| formula | symmetry | theory | result |
|---|---|---|---|
| Pt6In2H | Fm-3m | DFT (r2SCAN) | absorption of a small sphere in water (400 to 700 nm) 12 μm²/μm³; absorption of a small sphere in water (700 to 1350 nm) 2.2 μm²/μm³ |
| Zn3(AsO4)2 | C2/c, monoclinic | DFT (r2SCAN) | electrons per atom (filled shells, Zn 3d) 9.9; band centre from the valence band top (filled shells, Zn 3d) -3.94 eV; electrons per atom (filled shells, As 4s) 0.5; band centre from the valence band top (filled shells, As 4s) -8.70 eV; electrons per atom (filled shells, As 4p) 1.2; band centre from the valence band top (filled shells, As 4p) -4.71 eV |
| Na3NbO4 | P2/c, monoclinic | r2SCAN shifted to the HSE06 gap | onset of direct absorption at 1 per μm 5.62 eV; computed onset above band gap 0.07 eV; onset of direct absorption at 10 per μm 5.80 eV; direct absorption at 589 nm 0.00 per μm; efficiency of an ideal solar cell 0.5 μm thick by direct absorption 0.0 % |
| BaY4Au5 | P4/mmm, tetragonal | DFT (r2SCAN) | elastic constant (C11) 112 GPa; elastic constant (C12) 60.7 GPa; elastic constant (C13) 59.7 GPa; elastic constant (C33) 122 GPa; elastic constant (C44) 25.2 GPa; elastic constant (C66) 35.0 GPa |
| Au3Al2 | Pnma, orthorhombic | DFT (r2SCAN) | mean Bader charge (Au) -1.30 e; mean Bader charge (Al) 1.96 e |
| C26H22Cl2IrN6 | P-1 | r2SCAN+rVV10 | field gradient Vzz (Cl) 22.9 ×10²¹ V/m²; field gradient's asymmetry (Cl) 0.11; quadrupole coupling size (Cl) 45.2 MHz; highest NQR line (Cl) 22.7 MHz |
| RbInW2O8 | P-3m1, trigonal | r2SCAN shifted to the HSE06 gap | refractive index at long wavelengths 1.73; electronic permittivity 3.00; refractive index at 589 nm 1.76; birefringence at long wavelengths 0.041; birefringence at 589 nm 0.043; Abbe number 41 |
| PdAgAu2 | P4/mmm, tetragonal | DFT (r2SCAN) | plasma frequency 6.86 eV; rms Fermi velocity 9.01 ×10⁵ m/s; resistivity times mean free path 10.4 ×10⁻¹⁶ Ω m²; lowest plasma frequency 6.50 eV; highest plasma frequency 7.03 eV; resistivity times mean free path along best axis 9.36 ×10⁻¹⁶ Ω m² |